compound	space group	theory	remark	avg. NN distance at the Pt site (12 neighbors) [Å]
PtFe$_4$Ni$_3$ intermetallic	C2, monoclinic	r²SCAN	-	2.593
CrRu$_2$Pt$_6$ intermetallic	C2/m, monoclinic	r²SCAN	not the ground state; doubtful	2.768
Fe3CoPt2	C2/m	PBEsol	-	2.620
Co$_4$Ni$_3$Pt intermetallic	P2/m, monoclinic	PBEsol	-	2.539
Co$_3$Pt$_2$Cu$_2$ intermetallic	C2/m, monoclinic	PBEsol	-	2.612